Calculated properties

1. dilithium peroxide (P4<sub>2</sub>/mnm), under biaxial strain of -1% in the (001) plane: HSE06+BSE lowest direct exciton binding energy 3.871 eV, spectral position of the lowest-energy bright exciton 4.931 eV
2. AgPt<sub>7</sub> (Fm-3m): PBEsol heat of formation 0.0 eV per atom
3. Al<sub>5</sub>GaP<sub>6</sub> (P-4m2), at 4 gigapascals: r2SCAN (remark: without LO-TO splitting) highest Γ-point phonon frequency 511 1/cm
4. Zn<sub>2</sub>Hg<sub>3</sub>CdTe<sub>6</sub> (P3m1): PBEsol (remark: without LO-TO splitting) highest Γ-point phonon frequency 182 1/cm
5. FeRuSi2 (P4/mmm): PBEsol average volume per atom 11 A^3/atom
6. MoCrSi<sub>3</sub>C<sub>5</sub> (R3m): PBEsol (remark: without LO-TO splitting) highest Γ-point phonon frequency 803 1/cm
7. Mo<sub>3</sub>TiC<sub>2</sub>P<sub>2</sub> (P3m1): HSE06 lowest zone-center optical phonon frequency (negative if imaginary) 105.5 1/cm
8. CGe<sub>2</sub>Pb<sub>3</sub>Si<sub>2</sub> (Cm): HLE17 density of states within about 0.4 eV of the Fermi energy 0.156 states/eV per atom
9. 1T-vanadium(IV) sulfide: PBEsol+DMFT long-time d-shell moment in the paramagnet (maximum over sites) 0.455 Bohr magnetons, largest instantaneous d-shell moment m<sub>inst</sub> 1.837 Bohr magnetons, quasiparticle mass renormalization 1.442
10. nickel diselenide (P-3m1): rVV10 density of states within about 0.2 eV of the Fermi energy 0.502 states/eV per atom, average v<sub>F</sub> 4.683 10⁵ m/s
11. CdAgLaSb<sub>2</sub> (P3m1): SCAN+rVV10 heat of formation -0.6 eV per atom
12. Hf<sub>2</sub>N<sub>2</sub>O (I4/mmm): PBEsol bulk modulus B 170 GPa
13. Cu<sub>6</sub>PdPt (P4/mmm), in the PtNiCu<sub>6</sub> lattice: r2SCAN ⟨d<sub>NN</sub>⟩ 2.549 Å, mean bond length between the Pd site and its 12 nearest neighbours 2.555 Å
14. ZnAuLaAs<sub>2</sub> (P3m1): LDA average volume per atom 21 A^3/atom
15. Cs<sub>2</sub>SeF<sub>2</sub>Br<sub>4</sub> (I4/mmm): PBEsol average volume per atom 32 A^3/atom
16. HfScS (P4/nmm): HSE06 density of states within about 0.2 eV of the Fermi energy 0.531 states/eV per atom